DFT results

| Crystal | Space group | Functional | Result |
|---|---|---|---|
| Ba4AlNbO8 | Cmmm, #65 | DFT (r2SCAN) | average Ba Bader charge 1.54 e; average Al Bader charge 2.58 e; average Nb Bader charge 2.79 e; average O Bader charge -1.44 e |
| ScSnTe | P4/nmm | r²SCAN+rVV10 | average Sc Bader charge 1.58 e; average Sn Bader charge -0.47 e; average Te Bader charge -1.11 e |
| FeNi12Al3 | P4/mmm | DFT (r2SCAN) | average Fe Bader charge 0.53 e; average Ni Bader charge -0.56 e; average Al Bader charge 2.04 e |
| CsRbMnF5 | Pmmm, #47 | r²SCAN+U | average Cs Bader charge 0.93 e; average Rb Bader charge 0.92 e; average Mn Bader charge 2.02 e; average F Bader charge -0.77 e |
| Zn2SiO4 | Pnma | DFT (r2SCAN) | average Zn Bader charge 1.40 e; average Si Bader charge 3.29 e; average O Bader charge -1.52 e |
| KMnCl3 | Pnma, #62 | r²SCAN+U | average K Bader charge 0.88 e; average Mn Bader charge 1.47 e; average Cl Bader charge -0.78 e |
| Ag7In2Sn2 | C2/m, #12 | DFT (r2SCAN) | average Ag Bader charge -0.15 e; average In Bader charge 0.37 e; average Sn Bader charge 0.17 e |
| Ta4RuC2 | Cmcm, #63 | DFT (r2SCAN) | average Ta Bader charge 1.44 e; average Ru Bader charge -1.67 e; average C Bader charge -2.04 e |
| SrPd3P2 | C2/m, #12 | DFT (r2SCAN) | average Sr Bader charge 1.40 e; average Pd Bader charge -0.18 e; average P Bader charge -0.44 e |
| Cs2KMgF6 | Fm-3m, #225 | DFT (r2SCAN) | average Cs Bader charge 0.92 e; average K Bader charge 0.88 e; average Mg Bader charge 1.79 e; average F Bader charge -0.75 e |
| MgPt2Sn2 | C2/m, #12 | DFT (r2SCAN) | average Mg Bader charge 1.57 e; average Pt Bader charge -1.27 e; average Sn Bader charge 0.48 e |
| Lu2CBr2 | P-3m1, #164 | r²SCAN+rVV10 | average Lu Bader charge 1.85 e; average C Bader charge -2.29 e; average Br Bader charge -0.71 e |
| Cs2Ti5O11 | C2/m | DFT (r2SCAN) | average Cs Bader charge 0.88 e; average Ti Bader charge 2.30 e; average O Bader charge -1.21 e |
| TlNbF6 | R-3 | DFT (r2SCAN) | average Tl Bader charge 0.95 e; average Nb Bader charge 3.16 e; average F Bader charge -0.69 e |
| Ni6ZnGe | P-6m2, #187 | DFT (r2SCAN) | average Ni Bader charge -0.08 e; average Zn Bader charge 0.31 e; average Ge Bader charge 0.16 e |
| Y2Co2In | Immm, #71 | DFT (r2SCAN) | average Y Bader charge 1.53 e; average Co Bader charge -1.09 e; average In Bader charge -0.88 e |
| HfTiRh2 | P4/mmm | DFT (r2SCAN) | average Hf Bader charge 1.46 e; average Ti Bader charge 1.49 e; average Rh Bader charge -1.48 e |
| CrFeRh14 | P4/mmm, #123 | DFT (r2SCAN) | average Cr Bader charge 1.02 e; average Fe Bader charge 0.77 e; average Rh Bader charge -0.13 e |
| LaTaN2S | P4mm | DFT (r2SCAN) | average La Bader charge 1.93 e; average Ta Bader charge 2.51 e; average N Bader charge -1.61 e; average S Bader charge -1.23 e |
| K3NaIrO6 | R-3c, #167 | DFT (r2SCAN) | average K Bader charge 0.86 e; average Na Bader charge 0.88 e; average Ir Bader charge 2.54 e; average O Bader charge -1.00 e |
| Bi7Ta3O18 | P1 | DFT (r2SCAN) | average Bi Bader charge 1.97 e; average Ta Bader charge 3.03 e; average O Bader charge -1.27 e |
| Ba6Rh2Au | P-31m, #162 | DFT (r2SCAN) | average Ba Bader charge 0.88 e; average Rh Bader charge -1.84 e; average Au Bader charge -1.49 e |
| Cs2SnI3Cl | Immm, #71 | r²SCAN+rVV10 | average Cs Bader charge 0.85 e; average Sn Bader charge 1.10 e; average I Bader charge -0.68 e; average Cl Bader charge -0.75 e |
| ZnMo2O4 | Fd-3m, #227 | r²SCAN+U | average Zn Bader charge 1.35 e; average Mo Bader charge 1.91 e; average O Bader charge -1.29 e |